| formula | space group | system | theory | result |
|---|---|---|---|---|
| Cu$_2$LuLaO$_2$S$_2$ | P4mm | - | r2SCAN meta-GGA | electron effective mass 0.35 m_0 |
| PNO2F6 | Cmmm | at 1 GPa | HSE06+D3 | lowest zone-centre optic mode frequency (negative when imaginary) 34.40 cm-1 |